First-principles data

| compound | space group | system | method | result | observed |
|---|---|---|---|---|---|
| Bi2Te3 (bismuth(III) telluride) | R-3m | nanosheet, 2L | DFT (LDA) | electron affinity 4.75 eV | Bi2Te3 (R-3m): electron affinity = 5.2 eV |
| B1 Fe1 Ni1 | Ima2 | (010) surface plane, 7.5 Å slab | vdW-DF-cx | net moment 0.82 μB per atom | - |